DFT results

[HSE06 (relaxed in HSE06)] H_i in a-SnO2, Δμ = 0 relative to ½H2, EF = CBM, sample 3 with 156 atoms (remark: a learned potential made the glass; not checked against measurements; includes a lasting rearrangement of the glass): defect formation energy at the lowest-energy site (q = -1, OH beside two trapped electrons) = -0.05 eV